Simulation summary

MnTiTe2 (P-3m1) | r²SCAN+rVV10 | maximum local magnetic moment 4.28 Bohr magnetons | saturation magnetization 0.00 T | unsigned degree of spin polarisation at EF 0.00 % | energy by which FM order is favored over the best competing order -122 meV per magnetic atom
PdGa2O3 (P3) | r2SCAN meta-GGA (remark: the magnetic order is undecided) | maximum local magnetic moment 0.43 Bohr magnetons | saturation magnetization 0.07 T | unsigned degree of spin polarisation at EF 85 % | energy by which FM order is favored over the best competing order 0.0 meV per magnetic atom
Ti2NbAl2 (Immm) | r2SCAN meta-GGA (remark: the magnetic order is undecided) | maximum local magnetic moment 0.21 Bohr magnetons | saturation magnetization 0.00 T | unsigned degree of spin polarisation at EF 0.00 % | energy by which FM order is favored over the best competing order 0.0 meV per magnetic atom
Cs3CoFe3O8 (P1) | r²SCAN+U | maximum local magnetic moment 3.65 Bohr magnetons | saturation magnetization 0.00 T | energy by which FM order is favored over the best competing order -478 meV per magnetic atom
BaMnCrO6 (Pmc21) | r²SCAN+U | maximum local magnetic moment 2.58 Bohr magnetons | saturation magnetization 0.00 T | energy by which FM order is favored over the best competing order -14 meV per magnetic atom
Cr3Co6NiH10 (C2/m) | r2SCAN meta-GGA | maximum local magnetic moment 2.42 Bohr magnetons | saturation magnetization 0.00 T | unsigned degree of spin polarisation at EF 0.00 %
MnScThO5 (Pc) | r²SCAN+U (remark: the magnetic order is undecided) | maximum local magnetic moment 3.34 Bohr magnetons | saturation magnetization 0.00 T | energy by which FM order is favored over the best competing order -1 meV per magnetic atom
Sc2IrO5 (P-1) | r2SCAN meta-GGA (remark: the magnetic order is undecided) | maximum local magnetic moment 0.45 Bohr magnetons | saturation magnetization 0.12 T | unsigned degree of spin polarisation at EF 100 % | energy by which FM order is favored over the best competing order 0.0 meV per magnetic atom
Cu2MoO5 (C2/m) | r2SCAN meta-GGA | maximum local magnetic moment 0.63 Bohr magnetons | saturation magnetization 0.00 T | energy by which FM order is favored over the best competing order -13 meV per magnetic atom
Mn2Ni3Ge2 (P-4m2) | r2SCAN meta-GGA | maximum local magnetic moment 3.61 Bohr magnetons | saturation magnetization 1.04 T | unsigned degree of spin polarisation at EF 8 % | energy by which FM order is favored over the best competing order 39.8 meV per magnetic atom
Zn3AlCrN4 (P2/m) | r2SCAN meta-GGA | maximum local magnetic moment 2.58 Bohr magnetons | saturation magnetization 0.00 T | energy by which FM order is favored over the best competing order -2 meV per magnetic atom
V2ZnSn2 (Pm) | r2SCAN meta-GGA | maximum local magnetic moment 1.68 Bohr magnetons | saturation magnetization 0.00 T | unsigned degree of spin polarisation at EF 10 %
CoZr3S6 (Pc) | r2SCAN meta-GGA | maximum local magnetic moment 1.48 Bohr magnetons | saturation magnetization 0.00 T | energy by which FM order is favored over the best competing order -4 meV per magnetic atom
GdY3RuI5 (P1) | r2SCAN meta-GGA (remark: the magnetic order is undecided) | maximum local magnetic moment 7.02 Bohr magnetons | saturation magnetization 0.26 T | unsigned degree of spin polarisation at EF 19 % | energy by which FM order is favored over the best competing order 1 meV per magnetic atom
CrAs (P63/mmc) | r²SCAN+rVV10 | maximum local magnetic moment 2.80 Bohr magnetons | saturation magnetization 0.00 T | unsigned degree of spin polarisation at EF 0.00 % | energy by which FM order is favored over the best competing order -32.5 meV per magnetic atom; vs observed: CrAs (phase not stated): ordered moment 1.7 μB (for Cr, helimagnetic, ambient pressure, neutron diffraction); CrAs (zincblende, F-43m): saturation magnetisation 0.704 T
tavorite-type V(PO4)F | HSE06 hybrid DFT | maximum local magnetic moment 0.79 Bohr magnetons | saturation magnetization 0.14 T | energy by which FM order is favored over the best competing order 0.0 meV per magnetic atom
K4LiSn2N3 (P1) | r2SCAN meta-GGA | maximum local magnetic moment 0.30 Bohr magnetons | saturation magnetization 0.00 T | energy by which FM order is favored over the best competing order -32 meV per magnetic atom
Y2HfSi (P4/mbm) | r2SCAN meta-GGA | maximum local magnetic moment 0.53 Bohr magnetons | saturation magnetization 0.03 T | unsigned degree of spin polarisation at EF 7 % | energy by which FM order is favored over the best competing order -68.3 meV per magnetic atom
CeVO4 (P21/m) | r2SCAN meta-GGA (remark: the magnetic order is undecided) | maximum local magnetic moment 0.59 Bohr magnetons | saturation magnetization 0.14 T | energy by which FM order is favored over the best competing order 1 meV per magnetic atom
MnAl3Ge (Pmm2) | r2SCAN meta-GGA | maximum local magnetic moment 3.20 Bohr magnetons | saturation magnetization 0.00 T | unsigned degree of spin polarisation at EF 12 % | energy by which FM order is favored over the best competing order -10 meV per magnetic atom
Ba3VO5 (I4/mcm) | r²SCAN+U (remark: the magnetic order is undecided) | maximum local magnetic moment 0.71 Bohr magnetons | saturation magnetization 0.00 T | energy by which FM order is favored over the best competing order 0.0 meV per magnetic atom
WNiCu2 (P-3) | r2SCAN meta-GGA (remark: the magnetic order is undecided) | maximum local magnetic moment 0.48 Bohr magnetons | saturation magnetization 0.01 T | unsigned degree of spin polarisation at EF 2 % | energy by which FM order is favored over the best competing order -2 meV per magnetic atom
Li8Mn3Ge4O15 (Cm) | r²SCAN+U | maximum local magnetic moment 3.91 Bohr magnetons | saturation magnetization 0.00 T | energy by which FM order is favored over the best competing order -155 meV per magnetic atom
Fe3AlIr2O9 (P63/mcm) | r2SCAN meta-GGA (remark: the magnetic order is undecided) | maximum local magnetic moment 3.59 Bohr magnetons | saturation magnetization 0.37 T | energy by which FM order is favored over the best competing order -333 meV per magnetic atom
Cr6C (P4/mmm) | r2SCAN meta-GGA | maximum local magnetic moment 2.52 Bohr magnetons | saturation magnetization 0.23 T | unsigned degree of spin polarisation at EF 49 %
Na4Mn2Sc3RhO10 (P-3m1) | r2SCAN meta-GGA (remark: the magnetic order is undecided) | maximum local magnetic moment 3.51 Bohr magnetons | saturation magnetization 0.36 T | unsigned degree of spin polarisation at EF 85 % | energy by which FM order is favored over the best competing order 0.0 meV per magnetic atom
CoSnO4 (P21/c) | r²SCAN+U+rVV10 | maximum local magnetic moment 0.96 Bohr magnetons | saturation magnetization 0.00 T | energy by which FM order is favored over the best competing order -1 meV per magnetic atom
GaCrMoTe4 (R3m) | r²SCAN+rVV10 (remark: the magnetic order is undecided) | maximum local magnetic moment 3.43 Bohr magnetons | saturation magnetization 0.19 T | unsigned degree of spin polarisation at EF 85 % | energy by which FM order is favored over the best competing order -6 meV per magnetic atom
CuHf2O5 (Pc) | r2SCAN meta-GGA | maximum local magnetic moment 0.61 Bohr magnetons | saturation magnetization 0.00 T | energy by which FM order is favored over the best competing order -63 meV per magnetic atom
SrAcFeTaO6 (P1) | r²SCAN+U | maximum local magnetic moment 3.45 Bohr magnetons | saturation magnetization 0.00 T | energy by which FM order is favored over the best competing order -7 meV per magnetic atom
MgNi4S5 (P63/mmc) | r²SCAN+rVV10 | maximum local magnetic moment 1.32 Bohr magnetons
V3CoNi2Si3 (Amm2) | r2SCAN meta-GGA | maximum local magnetic moment 1.40 Bohr magnetons | saturation magnetization 0.00 T | unsigned degree of spin polarisation at EF 0.00 % | energy by which FM order is favored over the best competing order -32 meV per magnetic atom